First-principles data

compound	symmetry	theory	result
MgAu₂Sb (magnesium gold antimonide)	P4/mmm, no. 123	r2SCAN	partial DOS of Au 5d states at EF per eV and Au atom 0.067; partial DOS of Sb 5s states at EF per eV and Sb atom 0.025; partial DOS of Sb 5p states at EF per eV and Sb atom 0.64
MnCoNiSb	F-43m	r2SCAN	imaginary part of the interband dielectric function at 0.5 eV 35; imaginary part of the interband dielectric function at 0.75 eV 13; imaginary part of the interband dielectric function at 1 eV 9.5; imaginary part of the interband dielectric function at 1.25 eV 11; imaginary part of the interband dielectric function at 1.5 eV 9.9; imaginary part of the interband dielectric function at 2 eV 26